Calculated properties

[a study of an altermagnet's splitting in HSE06 (with r²SCAN+U's k-mesh correction)] CsCrBr2Cl (Cc) (remark: from a coarse k-mesh): HSE06-calculated average altermagnetic (AM) splitting of opposite-spin bands = 0.085 eV
[r²SCAN+rVV10] GaNbBr8 (Cmcm), NM calculation: theoretical density = 4.21 g cm⁻³, energy of cohesion = 3.14 eV per atom
[the learned potential PET-OMATPES, at its own relaxed structure and not DFT's] V3ReN2 (I4/mmm): mean atomic volume of the MLFF-optimized structure = 10.74 Å³/atom, MLIP formation energy (MLIP-relaxed structures) = -0.765 eV per atom, MLIP energy above competing phases (MLIP-relaxed structures) = 267 meV atom⁻¹
[r²SCAN] CaSc2Ge2 (I4/mmm): average volume per atom = 23.6 Å³/atom